First-principles data

P in place of one Si atom 5.4 Å below the Sc-terminated ScSi(010) surface, axes c < a < b; rev-vdW-DF2 (remark: run without spin, though it may be magnetic); z(P) − z(top atoms of clean surface) -5.35 Å; off-site displacement of P 0.04 Å; P–Si nearest-neighbour distance 2.50 Å; P–Sc nearest-neighbour distance 2.69 Å; Bader charge on P -1.67 e; maximum host-atom displacement Δr_max 0.04 Å